rev-vdW-DF2 predicts that the silver lead bismuth iodide Ag₂PbBiI [P3m1] (remark: doubtful: the gap is so narrow that the bands may be inverted) has a directionally averaged hole effective mass (harmonic mean) of 0.298 m_0. LDA gives ordered Ba₀.₅Sr₀.₅HfO₃ [Fm3̄m] a directionally averaged hole effective mass (harmonic mean) of 1.219 m_0. r2SCAN predicts that a sheet of SnSSe (+2.4% uniaxial strain along a shortest lattice vector) has a directionally averaged hole effective mass (harmonic mean) of 0.406 m_0, an elastic strain energy of 4.570 meV/atom and a σ2D (uniaxial, tensile positive) of 1.481 N/m. PBE+D3(BJ) predicts that InGaSe2 [P-6m2] (+1.6% biaxial strain in the (0001) plane, other dimensions held) (remark: doubtful: the gap is so narrow that the bands may be inverted) has a directionally averaged hole effective mass (harmonic mean) of 0.103 m_0. PBE predicts that ordered Hf₀.₂₅Zr₀.₂₅Ti₀.₅O₂ [Pmmm] has a directionally averaged hole effective mass (harmonic mean) of 2.453 m_0. mBJ predicts that ordered SrHf₀.₅Ti₀.₅O₃ [Amm2] ([001]–[100] shear strain: +3%) (remark: doubtful) has a directionally averaged hole effective mass (harmonic mean) of 1.605 m_0. PBEsol gives GaAl5P2Sb4 [Cm] (+4.5% uniaxial strain along [010], other dimensions held) a directionally averaged hole effective mass (harmonic mean) of 0.191 m_0, an elastic strain energy of 16.62 meV/atom and a uniaxial stress (tension positive) of 4.415 GPa. GLLB-SC predicts that Ge₃HfO₈ [Immm] has a directionally averaged hole effective mass (harmonic mean) of 1.942 m_0. PBEsol gives TaSbO₅ [I4mm] (remark: doubtful) a directionally averaged hole effective mass (harmonic mean) of 1.477 m_0. PBEsol gives HfGe₂SiO₈ [Pm] a directionally averaged hole effective mass (harmonic mean) of 1.513 m_0. LDA predicts that 4H-SiC [P63mc] (+1.5% biaxial strain in the (0001) plane) has a directionally averaged hole effective mass (harmonic mean) of 0.513 m_0. As measured, unstrained SiC (4H, P63mc) has a hole mass of 1 m_e (300 K). PBE+D3(BJ) gives ordered Hf₀.₅Zr₀.₅SSe [P3m1] (biaxially strained by +2.4% in the (0001) plane, cell otherwise fixed) a directionally averaged hole effective mass (harmonic mean) of 0.606 m_0, an elastic strain energy of 11.42 meV/atom and an average in-plane stress (σxx + σyy)/2 (tensile > 0) of 3.317 GPa. r2SCAN+rVV10 predicts that ordered Sn₀.₂₅Si₀.₇₅O₂ [C2] (remark: doubtful) has a directionally averaged hole effective mass (harmonic mean) of 4.243 m_0. PBE+D3(BJ) gives MoSSe [P6̄m2] (biaxially strained by -2.25% in the (0001) plane) (remark: doubtful) a directionally averaged hole effective mass (harmonic mean) of 0.949 m_0. PBEsol gives Pb2SbTaO6 [Amm2] a directionally averaged hole effective mass (harmonic mean) of 0.476 m_0. LDA predicts that a sheet of WMoO6 (+0.8% biaxial strain in its plane) has a directionally averaged hole effective mass (harmonic mean) of 1.190 m_0. optB88-vdW predicts that ordered SnS₀.₅Se₁.₅ [P2/m] (biaxially strained by +2.4% in the (001) plane) (remark: doubtful: the gap is so narrow that the bands may be inverted) has a directionally averaged hole effective mass (harmonic mean) of 0.467 m_0. PBEsol gives beta-trigermanium tetranitride [P6₃/m] (biaxially strained by +3% in the (0001) plane) (remark: doubtful) a directionally averaged hole effective mass (harmonic mean) of 2.411 m_0. r2SCAN predicts that the lithium niobium bismuth oxide Li₂NbBiO₆ [R3] has a directionally averaged hole effective mass (harmonic mean) of 2.074 m_0. r2SCAN+rVV10 gives BeBrCl [Pbam] (uniaxial strain ε = -3% along [001]) a directionally averaged hole effective mass (harmonic mean) of 2.153 m_0, an elastic strain energy of 4.345 meV/atom and a uniaxial stress (tension positive) of -1.792 GPa. PBE gives the tin tungsten oxide SnWO₅ [Pmn2₁] a directionally averaged hole effective mass (harmonic mean) of 2.388 m_0. GLLB-SC gives ordered MgGe₀.₅Si₀.₅N₂ [Pc] ([100]–[010] shear strain: +4.5%) a directionally averaged hole effective mass (harmonic mean) of 1.980 m_0. PBE predicts that ZrTi3O8 [C222] (+2.4% biaxial strain in the (010) plane) (remark: doubtful) has a directionally averaged hole effective mass (harmonic mean) of 2.224 m_0. GLLB-SC predicts that a two-dimensional (2D) nanosheet of SbNbC₂ (uniaxial strain εyy = -1.2%, y in-plane and ⊥ shortest lattice vector) has a directionally averaged hole effective mass (harmonic mean) of 0.730 m_0. rev-vdW-DF2 predicts that ScGe₂SbTe₅ [P3m1] (biaxially strained by +2.4% in the (0001) plane, cell otherwise fixed) has a directionally averaged hole effective mass (harmonic mean) of 0.193 m_0, an elastic strain energy of 9.847 meV/atom and an average in-plane stress (σxx + σyy)/2 (tensile > 0) of 2.181 GPa. optB88-vdW predicts that Sn2ZrHfO6 [Pmm2] (on the lattice of Ge2ZrHfO6) (remark: doubtful) has a directionally averaged hole effective mass (harmonic mean) of 0.504 m_0. LDA predicts that GaAlSeO₆ [P4̄2₁m] has a directionally averaged hole effective mass (harmonic mean) of 1.463 m_0. RPBE gives InGaN2 [Cm] a directionally averaged hole effective mass (harmonic mean) of 0.160 m_0. PBEsol predicts that ordered MgGe₀.₅Si₀.₅O₃ [Cc] has a directionally averaged hole effective mass (harmonic mean) of 3.667 m_0. PBEsol gives tetragonal perovskite lead(II) titanate a directionally averaged hole effective mass (harmonic mean) of 0.469 m_0. PBEsol gives Ni2SiO4 [Fd-3m] (remark: doubtful) a directionally averaged hole effective mass (harmonic mean) of 1.462 m_0. PBEsol predicts that rutile titanium(IV) oxide (P = 3 GPa) has a directionally averaged hole effective mass (harmonic mean) of 2.675 m_0. When TiO2 (anatase, I41/amd) at ambient pressure is measured, the hole mass is 0.8 m_e.